{"compound": "O6Si2Ti", "space_group": "#21", "system": "Nb substitutional on Ti, 1 in 4", "method": "PBEsol", "cell parameter a [Å]": 5.076, "b lattice parameter [Å]": 9.545, "cell length c [Å]": 5.901, "⟨dNN⟩ (dopant site, 4-fold coordination) [Å]": 1.898, "change in average atomic volume [%]": 1.237}
{"compound": "ReSTe", "space_group": "F-43m", "system": "(001) surface, 5.0 Å film", "method": "PBEsol", "γ_surf [J/m2]": 0.67}
{"compound": "In2GaP3", "space_group": "Imm2", "system": "(100) surface, 4.0 Å film", "method": "LDA", "electron affinity χ [eV]": 3.93}
{"compound": "S2Se4Sn3", "space_group": "#156", "system": "Bi substitutional on Sn (site 2 of 3), 1 in 12", "method": "PET-MAD-S 1.6+D3(BJ) (machine-learned potential)", "substitutional energy [eV]": 1.12}
{"compound": "Hf2ZrC3", "space_group": "P-3m1", "method": "PBE", "mean density of states in a window of roughly ±0.4 eV centred on EF [states/eV per atom]": 0.147}
{"compound": "hexagonal molybdenum ditelluride", "system": "As substitutional on Te, 1 in 16", "method": "rev-vdW-DF2", "remark": "doubtful", "substitutional energy [eV]": 0.71}
{"compound": "ordered HgS0.5Se0.5", "space_group": "#8", "system": "(010)-oriented surface, 8.5 Å film", "method": "PBE", "electron affinity χ [eV]": 4.55}
{"compound": "AlBN2", "space_group": "#156", "system": "(11-20)-oriented surface, 5.7 Å film", "method": "HSE06@PBE", "computed band gap [eV]": 3.53}
{"compound": "ordered Si0.375Ge0.625", "space_group": "#8", "method": "PW91", "remark": "doubtful: it includes the strain energy of another functional's geometry", "alloy formation energy referenced to the C2/m phases of silicon and germanium [meV/atom]": 14.21}
{"compound": "ordered AlP0.5As0.5", "space_group": "#160", "system": "(11-20)-oriented surface, 6.0 Å film", "method": "LDA", "electron affinity χ [eV]": 5.21}
{"compound": "Co2HfSi2", "space_group": "#139", "system": "(100)-oriented surface, 3.7 Å film", "method": "PET-MAD-S 1.6 (machine-learned potential)", "γ_surf [J/m2]": 2.58}
{"compound": "Ag2GaLi", "space_group": "#225", "method": "SevenNet-0 (machine-learned potential)", "V/N [Å³/atom]": 16.3}